Si dangling bond (backed by one Ge, one O and one Si) with added CH3 near the interface of HfO2/SiO2 on Si0.75Ge0.25(001) strained to Si, 0.6 Å below interface 1 on the Si0.75Ge0.25 side, top SiO2/Si0.75Ge0.25(001) interface
functional: HSE06
remark: one site in one model; the site was built around H, so may be tight; a lower structure may be missing; not checked against measurements
binding energy (positive if bound) relative to a free CH3 radical (charge 0 before and after): 2.69 eV
binding energy (positive if bound) relative to a free CH3 radical (Fermi level at the VBM of Si0.75Ge0.25): 2.42 eV
binding energy (positive if bound) relative to a free CH3 radical (Fermi level at mid-gap of Si0.75Ge0.25): 2.69 eV
binding energy (positive if bound) relative to a free CH3 radical (Fermi level at the CBM of Si0.75Ge0.25): 2.69 eV

an O dangling bond (backed by one Si) with added CH3 near the interface of SiO2 on Si(001), 4.0 Å into the amorphous SiO2 from interface 1
functional: r²SCAN
remark: one site in one model; the site was built around H, so may be tight; a lower structure may be missing; not checked against measurements
binding energy (positive if bound) relative to a free CH3 radical (Fermi level at the VBM of Si): 2.73 eV
binding energy (positive if bound) relative to a free CH3 radical (Fermi level at mid-gap of Si): 2.35 eV
binding energy (positive if bound) relative to a free CH3 radical (Fermi level at the CBM of Si): 1.97 eV